When MgZnAl4O8 (Amm2) is calculated with rigid-ion Morse (force field), the bulk modulus is 233 GPa.
We ran PET-OMat-S (machine-learned potential) on IrIn2 (I4/mcm) and found that its bulk modulus is 87 GPa.
When NiPt7Sn8 (P-3m1) is calculated with DFT (PBEsol), the bulk modulus is 145 GPa.
We ran DFT (PBEsol) on LaAlGe2 (Cmcm) and found that its bulk modulus is 73 GPa.
When CaZnPtGe2 (I-4m2) is calculated with PET-OMat-S (machine-learned potential), the bulk modulus is 76 GPa.
We ran MACE-MPA-0 (machine-learned potential) on Sc4TaP5 (Immm) and found that its bulk modulus is 113 GPa.
When CoAg2Cu3 (P-3m1) is calculated with DFT (PBEsol), the bulk modulus is 153 GPa.
When CaPt3Si (I4mm) is calculated with DFT (PBEsol), the bulk modulus is 159 GPa.
When ZrTi5NbBi (Amm2) is calculated with r2SCAN meta-GGA, the bulk modulus is 110 GPa.
When Ba2Y4Se5S (C2/m) is calculated with SevenNet-l3i5 (machine-learned potential), the bulk modulus is 60 GPa.
When Cd4HgSeTe4 (I-4) is calculated with PET-OMat-S+D3(BJ) (machine-learned potential), the bulk modulus is 41 GPa.
We ran MACE-MPA-0 (machine-learned potential) on In2TaNbO8 (C2) and found that its bulk modulus is 154 GPa.
We ran PET-OMAD-S (machine-learned potential) on TaTi2Si3 (P2/m) and found that its bulk modulus is 146 GPa.
We ran SevenNet-l3i5 (machine-learned potential) on Mg2LaPt2 (I4/mmm) and found that its bulk modulus is 82 GPa.
We ran PET-OMat-S (machine-learned potential) on Ti2Nb2CN3 (C2/m) and found that its bulk modulus is 262 GPa.
We ran PET-OMat-S+D3(BJ) (machine-learned potential) on YAl2InN4 (P2/m) and found that its bulk modulus is 200 GPa.
When Ta4Nb2Mo (Cmmm) is calculated with DFT (PBEsol), the bulk modulus is 204 GPa.
We ran MACE-MPA-0 (machine-learned potential) on Ag3PtCu2Al10 (Amm2) and found that its bulk modulus is 97 GPa.
When MnZn4Ga8 (Immm) is calculated with MACE-MPA-0 (machine-learned potential), the bulk modulus is 50 GPa.
When PdPtNi2SiGe (P2_1/m) is calculated with MACE-MPA-0 (machine-learned potential), the bulk modulus is 168 GPa.
When SrPb5Te6 (P-31m) is calculated with r2SCAN meta-GGA, the bulk modulus is 40 GPa.
When Rh2Pd (I4/mmm) is calculated with DFT (PBEsol), the bulk modulus is 258 GPa.
We ran PET-MAD-S 1.6 (machine-learned potential) on Y2PdGe (P2_1/m) and found that its bulk modulus is 83 GPa.
When CoNi2Ga3 (P4/mmm) is calculated with SevenNet-0 (machine-learned potential), the bulk modulus is 158 GPa.
When HfZrC (P3m1) is calculated with DFT (PBEsol), the bulk modulus is 132 GPa.
We ran r2SCAN meta-GGA on Hf3VN (Cmcm) and found that its bulk modulus is 160 GPa.
When CoNi2Cu5 (R3m) is calculated with PET-OMat-S (machine-learned potential), the bulk modulus is 163 GPa.
We ran DFT (PBEsol) on LaYCu2S2Te2 (Pc) and found that its bulk modulus is 71 GPa.
We ran SevenNet-l3i5 (machine-learned potential) on Cr8Co (I4/mmm) and found that its bulk modulus is 213 GPa.
When Mn8Co (I4/mmm) is calculated with MACE-MPA-0 (machine-learned potential) (remark: not the ground state), the bulk modulus is 127 GPa.
When RbCa2Cl5 (Immm) is calculated with DFT (PBEsol), the bulk modulus is 28 GPa.
We ran PET-OMat-S (machine-learned potential) on LaFeIrSi2 (I-4m2) and found that its bulk modulus is 124 GPa.